Calculated properties

We ran r²SCAN+rVV10 on HCl-dosed m-ZrO2(-111), initially clean, at an uptake of 1.5 HCl nm⁻² (1.33 nm² surface cell) (remark: from a provisional projection) and found that its average O-Zr back-bond ICOHP before surface modification (bonds that stay intact, surface O that receives 1 added H) is -6.47 eV and its avg. ICOHP (O–Zr back bonds, intact), after modification, surface O bound to 1 added H is -3.85 eV.